* TaZrCo$_4$Si$_4$ [Cmmm, no. 65], +0.8% isotropic strain within the (001) plane: PET-MAD-S 1.6 (machine-learned potential) average volume per atom 13.1 Å^3/atom